Computed values

| Crystal | Symmetry | Method | Remark | Energy of mixing from CaGa2Sn and CaGa2Ge in the P4/mmm structure [meV/atom] |
|---|---|---|---|---|
| tetragonal ordered CaGa₂Sn₀.₂₅Ge₀.₇₅ | #139 | PET-MAD-S 1.6 (machine-learned potential) | doubtful: the cell and its end members may not have kept one structure | 0.859 |